DFT results

WMoC [P-3m1] by r²SCAN+SOC → ΔH$_{f}$ -0.03 eV per atom
Li$_{2}$TlAsS$_{4}$ [I-42m, no. 121] by rev-vdW-DF2 (remark: doubtful: it includes the strain energy of another functional's geometry) → ΔH$_{f}$ -0.73 eV per atom
Sr6Co2C6P5N [Pm] by r2SCAN → ΔH$_{f}$ -0.39 eV per atom
TaIr$_{4}$Al$_{5}$ [P4/mmm, no. 123] by PET-OMat-S (machine-learned potential) → ΔH$_{f}$ -0.81 eV per atom
CoAsTe [P213] by r2SCAN → ΔH$_{f}$ -0.20 eV per atom
MgTi [P4/nmm, no. 129] by r2SCAN → ΔH$_{f}$ 0.02 eV per atom
Fr$_{4}$K$_{2}$I$_{3}$Cl$_{3}$ [P-3m1, no. 164] by r2SCAN → ΔH$_{f}$ -1.97 eV per atom
ZrNb$_{3}$Ti$_{2}$Ge$_{4}$ [Amm2, no. 38] by TPSS (remark: doubtful: it includes the strain energy of another functional's geometry) → ΔH$_{f}$ -0.68 eV per atom
Ni4TeSSe6 [Cm] by r²SCAN+D3(BJ) → ΔH$_{f}$ -0.33 eV per atom
Co$_{2}$PtNi [I4/mmm, no. 139] by HSE06 (remark: doubtful: it includes the strain energy of another functional's geometry) → ΔH$_{f}$ -0.29 eV per atom
HfZrTi3N5 [R3m] by r2SCAN → ΔH$_{f}$ -1.90 eV per atom
Zr$_{4}$I$_{8}$BrCl$_{3}$ [Cm, no. 8] by r²SCAN+D3(BJ) → ΔH$_{f}$ -1.59 eV per atom
Ca$_{6}$VO$_{8}$ [Fm-3m, no. 225] by r2SCAN (remark: doubtful: it includes the strain energy of another functional's geometry) → ΔH$_{f}$ -3.13 eV per atom
La$_{2}$Y$_{3}$ [R-3m, no. 166] by PBEsol → ΔH$_{f}$ 0.01 eV per atom
Ti2VS3 [P6322] by PET-OMat-S (machine-learned potential) → ΔH$_{f}$ -1.26 eV per atom
AgZnTe$_{2}$ [I-42d, no. 122] by r2SCAN → ΔH$_{f}$ -0.23 eV per atom